DFT results

rock-salt YTe [Fm-3m], r2SCAN structure | LAK (remark: without dispersion, so weakly bound layers or chains may lie too far apart; the lattice has imaginary phonons at 295 K in one or more functionals) | specific Sharvin conductance, (001) plane 0.562 ×10¹⁵ S/m² | specific Sharvin conductance, (110) plane 0.624 ×10¹⁵ S/m² | specific Sharvin conductance, (111) plane 0.654 ×10¹⁵ S/m²
Al3Pt2 [P-3m1], r2SCAN structure | r2SCAN | specific Sharvin conductance, (0001) plane 0.320 ×10¹⁵ S/m² | specific Sharvin conductance, (10-10) plane 0.483 ×10¹⁵ S/m² | specific Sharvin conductance, (11-20) plane 0.485 ×10¹⁵ S/m² | specific Sharvin conductance, (10-11) plane 0.439 ×10¹⁵ S/m²
PtSiY [Pnma], r2SCAN structure, axes b < a < c | PBEsol | specific Sharvin conductance, (001) plane 0.374 ×10¹⁵ S/m² | specific Sharvin conductance, (100) plane 0.389 ×10¹⁵ S/m² | specific Sharvin conductance, (010) plane 0.592 ×10¹⁵ S/m² | specific Sharvin conductance, (110) plane 0.539 ×10¹⁵ S/m² | specific Sharvin conductance, (101) plane 0.382 ×10¹⁵ S/m² | specific Sharvin conductance, (011) plane 0.556 ×10¹⁵ S/m²
Lu4Rh7Ge6 [Im-3m], r2SCAN structure | LAK | specific Sharvin conductance, (001) plane 0.326 ×10¹⁵ S/m² | specific Sharvin conductance, (110) plane 0.342 ×10¹⁵ S/m² | specific Sharvin conductance, (111) plane 0.345 ×10¹⁵ S/m²
BSc3Tl [Pm-3m], r2SCAN structure | PBEsol | specific Sharvin conductance, (001) plane 0.419 ×10¹⁵ S/m² | specific Sharvin conductance, (110) plane 0.397 ×10¹⁵ S/m² | specific Sharvin conductance, (111) plane 0.392 ×10¹⁵ S/m²
C49-Si2Ti | PBEsol (remark: not checked against measurements) | specific Sharvin conductance, (111) plane 0.401 ×10¹⁵ S/m² | ballistic conductance per area, mean over all planes 0.354 ×10¹⁵ S/m²
YMgIn [P-62m], r2SCAN structure | r²SCAN + SOC | specific Sharvin conductance, (0001) plane 0.116 ×10¹⁵ S/m² | specific Sharvin conductance, (10-10) plane 0.0628 ×10¹⁵ S/m² | specific Sharvin conductance, (11-20) plane 0.0612 ×10¹⁵ S/m² | specific Sharvin conductance, (10-11) plane 0.105 ×10¹⁵ S/m²
Pd4Zr3 [R-3], r2SCAN structure | HSE06 | specific Sharvin conductance, (0001) plane 0.434 ×10¹⁵ S/m² | specific Sharvin conductance, (10-10) plane 0.296 ×10¹⁵ S/m² | specific Sharvin conductance, (11-20) plane 0.296 ×10¹⁵ S/m² | specific Sharvin conductance, (10-11) plane 0.411 ×10¹⁵ S/m²
palladosilicide (Pd2Si), r2SCAN structure | HSE06 | specific Sharvin conductance, (0001) plane 0.480 ×10¹⁵ S/m² | specific Sharvin conductance, (10-10) plane 0.347 ×10¹⁵ S/m² | specific Sharvin conductance, (11-20) plane 0.354 ×10¹⁵ S/m² | specific Sharvin conductance, (10-11) plane 0.441 ×10¹⁵ S/m²
BaSn3 [P63/mmc], r2SCAN structure | PBEsol | specific Sharvin conductance, (0001) plane 0.649 ×10¹⁵ S/m² | specific Sharvin conductance, (10-10) plane 0.196 ×10¹⁵ S/m² | specific Sharvin conductance, (11-20) plane 0.199 ×10¹⁵ S/m² | specific Sharvin conductance, (10-11) plane 0.517 ×10¹⁵ S/m²
Ni2Si2Zr [I4/mmm] | LAK (remark: not checked against measurements) | specific Sharvin conductance, (001) plane 0.904 ×10¹⁵ S/m² | specific Sharvin conductance, (100) plane 0.694 ×10¹⁵ S/m² | specific Sharvin conductance, (110) plane 0.663 ×10¹⁵ S/m² | specific Sharvin conductance, (101) plane 0.741 ×10¹⁵ S/m² | specific Sharvin conductance, (111) plane 0.675 ×10¹⁵ S/m² | ballistic conductance per area, mean over all planes 0.769 ×10¹⁵ S/m²
CNb2S MAX phase, r2SCAN structure | HSE06 | specific Sharvin conductance, (0001) plane 0.319 ×10¹⁵ S/m² | specific Sharvin conductance, (10-10) plane 0.734 ×10¹⁵ S/m² | specific Sharvin conductance, (11-20) plane 0.723 ×10¹⁵ S/m² | specific Sharvin conductance, (10-11) plane 0.721 ×10¹⁵ S/m²
HfSb2 [P4/nmm], r2SCAN structure | LAK | specific Sharvin conductance, (001) plane 0.198 ×10¹⁵ S/m² | specific Sharvin conductance, (100) plane 0.478 ×10¹⁵ S/m² | specific Sharvin conductance, (110) plane 0.433 ×10¹⁵ S/m² | specific Sharvin conductance, (101) plane 0.441 ×10¹⁵ S/m² | specific Sharvin conductance, (111) plane 0.419 ×10¹⁵ S/m²
SrPd2Sb2 [P4/nmm], r2SCAN structure | HSE06 | specific Sharvin conductance, (001) plane 0.211 ×10¹⁵ S/m² | specific Sharvin conductance, (100) plane 0.468 ×10¹⁵ S/m² | specific Sharvin conductance, (110) plane 0.477 ×10¹⁵ S/m² | specific Sharvin conductance, (101) plane 0.442 ×10¹⁵ S/m² | specific Sharvin conductance, (111) plane 0.461 ×10¹⁵ S/m²
In3Pd2 [P-3m1] | r2SCAN (remark: not checked against measurements) | specific Sharvin conductance, (0001) plane 0.421 ×10¹⁵ S/m² | specific Sharvin conductance, (10-10) plane 0.539 ×10¹⁵ S/m² | specific Sharvin conductance, (11-20) plane 0.524 ×10¹⁵ S/m² | specific Sharvin conductance, (10-11) plane 0.516 ×10¹⁵ S/m² | ballistic conductance per area, mean over all planes 0.506 ×10¹⁵ S/m²
Au2Nb [P6/mmm], r2SCAN structure | HSE06 (remark: the lattice has imaginary phonons at 295 K in one or more functionals) | specific Sharvin conductance, (0001) plane 0.600 ×10¹⁵ S/m² | specific Sharvin conductance, (10-10) plane 0.225 ×10¹⁵ S/m² | specific Sharvin conductance, (11-20) plane 0.230 ×10¹⁵ S/m² | specific Sharvin conductance, (10-11) plane 0.533 ×10¹⁵ S/m²
D019 Ir3W, r2SCAN structure | r2SCAN | specific Sharvin conductance, (0001) plane 0.736 ×10¹⁵ S/m² | specific Sharvin conductance, (10-10) plane 0.647 ×10¹⁵ S/m² | specific Sharvin conductance, (11-20) plane 0.641 ×10¹⁵ S/m² | specific Sharvin conductance, (10-11) plane 0.775 ×10¹⁵ S/m²
PdYZn [Pnma], r2SCAN structure, axes b < a < c | r²SCAN + SOC | specific Sharvin conductance, (111) plane 0.553 ×10¹⁵ S/m²
rock-salt HfN [Fm-3m], r2SCAN structure | PBEsol | specific Sharvin conductance, (001) plane 1.07 ×10¹⁵ S/m² | specific Sharvin conductance, (110) plane 1.16 ×10¹⁵ S/m² | specific Sharvin conductance, (111) plane 1.20 ×10¹⁵ S/m²
MoNiP [P-62m], r2SCAN structure | LAK | specific Sharvin conductance, (0001) plane 0.427 ×10¹⁵ S/m² | specific Sharvin conductance, (10-10) plane 0.453 ×10¹⁵ S/m² | specific Sharvin conductance, (11-20) plane 0.454 ×10¹⁵ S/m² | specific Sharvin conductance, (10-11) plane 0.443 ×10¹⁵ S/m²
antiperovskite AlNTi3, r2SCAN structure | PBEsol (remark: the lattice has imaginary phonons at 295 K in one or more functionals) | specific Sharvin conductance, (001) plane 0.348 ×10¹⁵ S/m² | specific Sharvin conductance, (110) plane 0.341 ×10¹⁵ S/m² | specific Sharvin conductance, (111) plane 0.345 ×10¹⁵ S/m²
B2SiV5 T2 phase, r2SCAN structure | PBEsol | specific Sharvin conductance, (001) plane 0.465 ×10¹⁵ S/m² | specific Sharvin conductance, (100) plane 0.438 ×10¹⁵ S/m² | specific Sharvin conductance, (110) plane 0.432 ×10¹⁵ S/m² | specific Sharvin conductance, (101) plane 0.438 ×10¹⁵ S/m² | specific Sharvin conductance, (111) plane 0.439 ×10¹⁵ S/m²
Ga2Nb3 [P4/mbm], r2SCAN structure | PBEsol | specific Sharvin conductance, (001) plane 0.570 ×10¹⁵ S/m² | specific Sharvin conductance, (100) plane 0.363 ×10¹⁵ S/m² | specific Sharvin conductance, (110) plane 0.343 ×10¹⁵ S/m² | specific Sharvin conductance, (101) plane 0.527 ×10¹⁵ S/m² | specific Sharvin conductance, (111) plane 0.496 ×10¹⁵ S/m²
Ge3Ir2Lu3 [Cmcm], r2SCAN structure, axes a < b < c | PBEsol | specific Sharvin conductance, (111) plane 0.366 ×10¹⁵ S/m²